Simulation summary

Task: estimate the GGA-PBEsol result for Ba2Ag6In [P-3m1, #164].
Answer: density of states within about 0.2 eV of the Fermi energy 0.472 states/eV per atom